- orthorhombic ordered SnSe0.5S1.5 [Pmn21]: r2SCAN+rVV10 avg. Bader vol. (Sn) 14.9 Å³, avg. Bader vol. (Se) 30.2 Å³, avg. Bader vol. (S) 28.0 Å³
- tetragonal MnAg3Zn12 [P4/mmm]: r²SCAN magnetic moment per atom 0.00 μB per atom
- orthorhombic Mg2AuGa3 [Pmm2]: r²SCAN avg. Bader vol. (Mg) 6.5 Å³, avg. Bader vol. (Au) 29.0 Å³, avg. Bader vol. (Ga) 22.5 Å³
- monoclinic Sr5Si4 [C2/m]: r²SCAN C11 52.4 GPa, C12 31.3 GPa, C13 23.9 GPa, C22 86.0 GPa, C23 21.8 GPa, C33 68.4 GPa
- orthorhombic BaSrPdAg [Amm2]: r²SCAN C44 16.2 GPa, C55 20.3 GPa, C66 19.6 GPa
- orthorhombic CaNb2N4 [Cmcm]: r²SCAN shortest Nb–N bond length 1.96 angstrom, shortest Ca–N bond length 2.35 angstrom
- rhombohedral Mg2Pd3Sb2 [R3m]: r²SCAN DOS at the Fermi level 0.39 per eV per atom
- tetragonal Ta5AlGe2 [I4/mcm]: r²SCAN intensity reflection coefficient at 450 nm 46 %, intensity reflection coefficient at 550 nm 51 %, intensity reflection coefficient at 633 nm 50 %, intensity reflection coefficient at 650 nm 51 %
- tetragonal Ta4Pt5Zn [P4/mmm]: r²SCAN shortest Pt–Zn bond length 2.70 angstrom, shortest Ta–Pt bond length 2.81 angstrom, shortest Pt–Pt distance 2.82 angstrom, shortest Ta–Ta distance 2.82 angstrom
- monoclinic Pd2Cu2Ag2Au [C2/m]: r²SCAN Re(ε) at 633 nm -8.9, imaginary dielectric function ε_2(633 nm) 15
- monoclinic Na2AgUCl8 [P2/m]: r2SCAN+U ΔE to next VB (same spin) 0.10 eV
- Sr2CaZn9 [R-3m]: r²SCAN mean Bader effective charge Q_B of Sr 1.24 e, mean Bader effective charge Q_B of Ca 1.37 e, mean Bader effective charge Q_B of Zn -0.43 e
- orthorhombic ZrNiRhIr [Pmmm]: r²SCAN occupation n_5d per Ir atom 8.0, DOS-weighted average of E − E_F over occupied Ir 5d states -2.88 eV
- CaRuB4 [Pbam]: r²SCAN mean imaginary part of the interband dielectric function from 800 to 2500 nm 16
- monoclinic KUCl4 [C2/c]: r2SCAN+U shortest U–Cl bond length 2.87 angstrom, shortest K–Cl bond length 3.20 angstrom
- monoclinic CdTeAt [C2/m]: r2SCAN+rVV10 electron effective mass at 8° from [101] 0.12 m_e, electron effective mass at 20° from [10−1] 0.33 m_e, electron effective mass m_e* along the b direction 0.38 m_e